First-principles data

When a surface Ir atom (bonded to 9 Ir, and to C of the adsorbate; 0.2 Å above the adsorbate-free surface's top heavy atom; one of 3 alike) beside intact adsorbed Co(CO)3(NO) on bare Ir(111) (coverage 0.98 per nm²) is calculated with r2SCAN+rVV10 (remark: at best metastable, as a reacted form is lower), the lower end of the Ir–Ir bond-length range is 2.69 Å, the longest Ir-Ir bond distance is 2.85 Å and the iridium–carbon bond distance to the adsorbate is 1.91 Å.